[transition-state theory on optB88-vdW//r2SCAN+rVV10] amorphous HfO2 with 6.7 OH per nm², reaction [C4H10O3P]H* + Hf(NEtMe)4 → [C4H10O3P]Hf(NEtMe)3* + HNEtMe (Hf(NEtMe)4 = tetrakis(ethylmethylamido)hafnium) at a full inhibitor layer of butylphosphonic acid (bound by BuPO3H2 + OH* → PC4H10O3* + H2O; 3.3 per nm²), 1.19 nm² cell, gas at 10 Pa (remark: not checked against measurements; one patch of a glass that a learned potential made; with estimated vibrations): −kB d ln k_des/d(1/T) of the gaseous product at 250 °C = 0.66 eV, log10(k_des/s⁻¹) of the gaseous product at 250 °C = 10.2
[HSE] Ru on Mo's site beside a vacancy of S in free-standing monolayer 2H-MoS2 (remark: such sites, shapes and spins missed their lab check): total spin moment, charge state +1 = 1 μ_B, minimum Ru–S distance for defect charge +1 = 2.32 angstrom, Bader (QTAIM) charge of the Ru atom, q = +1 = 0.41 e, minimum Ru–S distance for defect charge 0 = 2.31 angstrom, Bader (QTAIM) charge of the Ru atom, q = 0 = 0.42 e, total spin moment, charge state -1 = 1 μ_B
[ωB97M(2) with measured sublimation enthalpies] the reaction Ir(acac)(CO)2(g) → Ir(s) + 3/2 C2H2(g) + 4 CO(g) + 2 H2(g), acac: acetylacetonate (remark: the same calculation in ωB97M-V missed its lab check): ΔHr at 298 K = 6.64 eV
[DD-PBE0 on r2SCAN geometries] single interstitial Li atom in a-SrTiO3, Fermi energy at midgap (remark: not checked against measurements; a learned potential made the glass): preferred charge state = 1 e
[scalar-relativistic CCSD(T)] an isolated pair of neutral Li and Cd atoms, lowest electronic state found, relative to the separate atoms (remark: not checked against measurements): E_int at R = 0.8 Å = 76.69 eV, E_int at R = 0.9 Å = 49.24 eV, E_int at R = 1 Å = 32.18 eV, E_int at R = 1.1 Å = 21.60 eV, E_int at R = 1.2 Å = 14.93 eV, E_int at R = 1.3 Å = 10.58 eV
[rev-vdW-DF2] Al(CH3CH(CH2)CH3)2(Me-amd) adsorbed on Al-terminated RuAl(100), Me-amd: N,N'-dimethylacetamidinate (remark: this method missed its lab check): binding energy to the surface (negative if bound) = -1.86 eV, formation energy (reference phases: Al(s), CH4(g), NH3(g), H2(g)) = 6.58 eV
[r²SCAN] TiSi (space group Pnma), N trapped at a vacancy of Ti (remark: not checked against measurements): log₁₀ cv for 50% N trapping at 100 °C (cv in vacancies per host atom) = -9.2, log₁₀ cv for 50% N trapping at 400 °C (cv in vacancies per host atom) = -5.1, log₁₀ cv for 50% N trapping at 800 °C (cv in vacancies per host atom) = -3.2
[HSE] V_O near the a-Al2O3/a-SiO2 interface, at a depth of 2.1 Å in amorphous Al2O3 from interface 2, 3-fold coordinated by Al (remark: one site in one model): total spin magnetic moment (q = -1) = 1 μ_B, shortest Al-Al distance across the vacancy in charge state -1 = 2.56 angstrom, largest local magnetic moment by Hirshfeld analysis, on Al, charge state -1 = 0.27 μ_B
[r2SCAN+rVV10] hydroxylated monoclinic ZrO2(-111) with 4.5×10¹⁴ cm⁻² bridging OH groups, reaction O-H* + SiH2(NEt2)2 → O-SiH2(NEt2)* + HNEt2 (first ligand exchange), surface supercell of 1.33 nm²: TS distance between the H and N atoms that become bonded = 1.20 angstrom, TS distance between the Si and O atoms that become bonded = 1.68 angstrom, d(O–H) at the TS (bond cleaved) = 1.32 angstrom, d(Si–N) at the TS (bond cleaved) = 1.87 angstrom, minimum possible magnitude of the imaginary frequency at the saddle point = 539 cm^-1
[r²SCAN] low-density non-crystalline InGaZnO4 (mass density 5.53 g/cm³), Zn atom (bonded to 4 O at 1.87 to 2.02 Å), non-defective cell, melt-quench realization 1 (remark: such values missed their lab check; a learned potential made the glass): ⁶⁷Zn quadrupolar coupling constant C_Q = -19.0 MHz, EFG asymmetry parameter η = 0.52
[harmonic transition-state theory on RPBE//rev-vdW-DF2] reaction CHC* → CH* + C* on Si-terminated C54-TiSi2(111) (remark: the surface itself rearranges): log10 k_fwd (s⁻¹) at 200 °C = 4.6, log10 k_fwd (s⁻¹) at 300 °C = 6.1, log10 k_fwd (s⁻¹) at 400 °C = 7.1, 300 °C reverse rate constant per site at unit coverages, log10(k/s⁻¹) = 3.6
[rev-vdW-DF2] Ta_4 cluster on hydroxylated α-Al2O3(0001) with 15.3 bridging OH groups per nm², best structure from the search, no reaction with the substrate (remark: the same calculation in r2SCAN+rVV10 missed its lab check; rests on an intact structure that is metastable against reacting with the surface): −E_form per atom of the adsorbed cluster, relative to isolated adatoms (positive = stable) = 3.44 eV, energy required to detach a single atom from the cluster onto the bare surface as an isolated adatom = 5.49 eV, ΔE per atom relative to bulk metal = 3.35 eV, energy released per atom on forming the adsorbed cluster from free gas-phase atoms (positive if exothermic) = 4.90 eV, fragmentation energy into adsorbed clusters of 2 and 2 atoms = 6.15 eV